Computed values

We ran r²SCAN+rVV10 on K₂Cu₂MgCl₆ (C2/m, no. 12) and found that its effective mass of electrons is 0.53 m_0. We ran DFT (r2SCAN) on Na4MoO5 (I4) and found that its effective mass of electrons is 11.00 m_0. When CsNa₂Cl₃ (Immm, no. 71) is calculated with r²SCAN+rVV10, the effective mass of electrons is 0.45 m_0. When CaAgP (Pnma, no. 62) is calculated with DFT (r2SCAN), the effective mass of electrons is 0.26 m_0. When Rb₃OsO₅ (Cmcm, no. 63) is calculated with DFT (r2SCAN), the effective mass of electrons is 2.90 m_0. When Na5SrNbP4 (Cc) is calculated with DFT (r2SCAN), the effective mass of electrons is 0.99 m_0. We ran r²SCAN+rVV10 on C₁₇H₁₂N₂O (P1̄, no. 2) and found that its effective mass of electrons is 5.40 m_0. We ran r²SCAN+rVV10 on SbTeAt (P3m1) and found that its effective mass of electrons is 0.39 m_0. We ran r²SCAN+rVV10 on C₁₂H₁₆Cs₂N₁₂O₁₆Zn (C2/m, no. 12) and found that its effective mass of electrons is 2.80 m_0. When SrGe(BO₃)₂ (R3̄, no. 148) is calculated with DFT (r2SCAN), the effective mass of electrons is 1.20 m_0. When ordered K₀.₅Na₁.₅AgSb (Pm, no. 6) is calculated with r²SCAN+rVV10, the effective mass of electrons is 0.31 m_0. When Gd6ZnSi2S14 (P3) is calculated with DFT (r2SCAN), the effective mass of electrons is 1.40 m_0. We ran DFT (r2SCAN) on LiTlSnF₄ (P2₁/m, no. 11) and found that its effective mass of electrons is 1.50 m_0. We ran DFT (r2SCAN) on BaLa₂TiN₄ (Cmcm, no. 63) and found that its effective mass of electrons is 0.55 m_0. When Mg₂Mn₃O₈ (R3̄m, no. 166) is calculated with r²SCAN+U, the effective mass of electrons is 1.10 m_0. We ran DFT (r2SCAN) on Bi2O2S (P-3m1) and found that its effective mass of electrons is 0.31 m_0. When Sr2MgWO6 (C2/m) is calculated with DFT (r2SCAN), the effective mass of electrons is 1.30 m_0. We ran r²SCAN+U on Ra₂MnMoO₆ (Fm3̄m, no. 225) and found that its effective mass of electrons is 1.60 m_0. When ordered Mg₀.₅Zn₀.₅WN₂ (P3̄m1, no. 164) is calculated with DFT (r2SCAN), the effective mass of electrons is 0.65 m_0. When NaClO4 (Pnma) is calculated with DFT (r2SCAN), the effective mass of electrons is 0.61 m_0. When Mg₃₀ZnMnO₃₂ (P4/mmm, no. 123) is calculated with r²SCAN+U, the effective mass of electrons is 0.38 m_0. We ran r²SCAN+rVV10 on Cs₂MgTe₂ (Ibam, no. 72) and found that its effective mass of electrons is 0.26 m_0. We ran r²SCAN+rVV10 on C₁₃H₉AuCl₃N (P1̄, no. 2) and found that its effective mass of electrons is 1.20 m_0. When Sr₂AuO₂Cl (R3̄m, no. 166) is calculated with DFT (r2SCAN), the effective mass of electrons is 0.71 m_0. We ran r²SCAN+U+rVV10 on K2Fe2Br7 (P-1) and found that its effective mass of electrons is 49.00 m_0. When ordered AgInTe₁.₅S₀.₅ (C2, no. 5) is calculated with r²SCAN+rVV10, the effective mass of electrons is 0.09 m_0. When SrPd₂S₄ (P2₁/m, no. 11) is calculated with DFT (r2SCAN), the effective mass of electrons is 0.72 m_0. When C₁₁H₁₁N₃S₂ (P1̄, no. 2) is calculated with r²SCAN+rVV10, the effective mass of electrons is 3.50 m_0. We ran r²SCAN+rVV10 on BaSm₂Se₄ (Pnma, no. 62) and found that its effective mass of electrons is 0.51 m_0. We ran r²SCAN+rVV10 on (NH₄)₂HPO₄ (P2₁/c, no. 14) and found that its effective mass of electrons is 0.52 m_0. When Cd₂FeNpO₆ (P1̄, no. 2) is calculated with r²SCAN+U, the effective mass of electrons is 4.10 m_0. We ran DFT (r2SCAN) on TbDy(PO₄)₂ (I4̄m2, no. 119) and found that its effective mass of electrons is 1.60 m_0.